{"compound": "Co₃FeSc₄", "space_group": "#123", "method": "SevenNet-l3i5 (machine-learned potential)", "elastic stiffness coefficient c44 [GPa]": 15.48, "polycrystalline Poisson's ratio ν (Hill average)": 0.399, "speed of sound (longitudinal, polycrystalline) [km/s]": 5.144, "transverse elastic wave velocity in the polycrystal [km/s]": 2.113, "Debye temperature from elastic constants [K]": 288.1}